SiH3SiHSiH3(ads) → SiH3SiH(ads) + SiH3(ads) on mixed-terminated (Si/Ti) Ti5Si3(0001) | harmonic transition-state theory on rev-vdW-DF2 (remark: this method missed its lab check on barriers; the program warned about an electronic state; the barrier may be far too high, as the top wasn't joined to the reactant; no saddle, as the path falls straight to the products) | log10 of the forward rate constant in s⁻¹ (200 °C): 9.2 | log10 of the forward rate constant in s⁻¹ (300 °C): 9.8 | log10 of the forward rate constant in s⁻¹ (400 °C): 10.2 | log10 of the backward rate constant in s⁻¹ (300 °C, per site at unit coverages): -0.1
reaction Ni(iPr-amd)2* → Ni(CH3CH(CH2)NC(CH3)NCH(CH3)CH3)(iPr-amd)* + H* on Al/Ni-terminated NiAl(110) precovered with 12.2 Al per nm², 1.64 nm² cell, iPr-amd: N,N'-diisopropylacetamidinate | harmonic transition-state theory on RPBE//rev-vdW-DF2 (remark: the surface itself rearranges; may be too fast, as any rise to the separated fragments isn't counted) | log10 of the forward rate constant in s⁻¹ (200 °C): -0.4 | log10 of the forward rate constant in s⁻¹ (300 °C): 1.9 | log10 of the forward rate constant in s⁻¹ (400 °C): 3.5 | log10 of the reaction probability per collision from the gas (300 °C): -14.9
bond scission of adsorbed CCCH2CH2CH(O)CO that gives CCCH2CH2CH(C)O* and O* on iridium (100) | harmonic transition-state theory on r²SCAN+rVV10//rev-vdW-DF2 (remark: the same calculation in rev-vdW-DF2 missed its lab check on barriers) | log10 of the forward rate constant in s⁻¹ (200 °C): -0.8 | log10 of the forward rate constant in s⁻¹ (300 °C): 1.5 | log10 of the forward rate constant in s⁻¹ (400 °C): 3.1 | log10 of the backward rate constant in s⁻¹ (300 °C, per site at unit coverages): 1.9
MoO2I* dissociation to MoO2* and I* on Mo/Si-terminated t-MoSi2(110) | harmonic transition-state theory on RPBE//rev-vdW-DF2 (remark: the saddle has no imaginary mode on a rigid slab) | log10 of the forward rate constant in s⁻¹ (200 °C): 7.2 | log10 of the forward rate constant in s⁻¹ (300 °C): 8.1 | log10 of the forward rate constant in s⁻¹ (400 °C): 8.8 | log10 of the backward rate constant in s⁻¹ (300 °C, per site at unit coverages): 8.9
the reaction SiHCH3* → SiCH3* + H* on Si/Ti-terminated C54-TiSi2(131) (axes a < b < c) | harmonic transition-state theory on optB88-vdW//rev-vdW-DF2 (remark: the same calculation in rev-vdW-DF2 missed its lab check on barriers) | log10 of the forward rate constant in s⁻¹ (200 °C): 10.0 | log10 of the forward rate constant in s⁻¹ (300 °C): 10.6 | log10 of the forward rate constant in s⁻¹ (400 °C): 11.0 | log10 of the backward rate constant in s⁻¹ (300 °C, per site at unit coverages): 10.9
elementary step PF3* → PF2* + F* at the Co/Si-terminated (110) surface of CoSi2 | harmonic transition-state theory on RPBE//rev-vdW-DF2 | log10 of the forward rate constant in s⁻¹ (200 °C): 2.3 | log10 of the forward rate constant in s⁻¹ (300 °C): 4.1 | log10 of the forward rate constant in s⁻¹ (400 °C): 5.4 | log10 of the backward rate constant in s⁻¹ (300 °C, per site at unit coverages): 5.1 | log10 of the reaction probability per collision from the gas (300 °C): -5.0
elementary step NH3* → NH2* + H* on Br-covered Mo(321) with 7.2 preadsorbed Br atoms per nm², in-plane cell area 1.11 nm² | harmonic transition-state theory on RPBE//rev-vdW-DF2 | log10 of the forward rate constant in s⁻¹ (200 °C): 3.7 | log10 of the forward rate constant in s⁻¹ (300 °C): 5.3 | log10 of the forward rate constant in s⁻¹ (400 °C): 6.4 | log10 of the backward rate constant in s⁻¹ (300 °C, per site at unit coverages): -2.0
reaction SiH3N(CH3)2* → N(CH3)2* + SiH3* on Si-terminated PtSi(011) (axes b < a < c) precovered with 3.8 CH3 per nm², in-plane cell area 1.58 nm² | harmonic transition-state theory on rev-vdW-DF2 (remark: this method missed its lab check on clean surfaces' barriers; may be too fast, as any rise to the separated fragments isn't counted) | log10 of the forward rate constant in s⁻¹ (200 °C): 8.5 | log10 of the forward rate constant in s⁻¹ (300 °C): 9.2 | log10 of the forward rate constant in s⁻¹ (400 °C): 9.6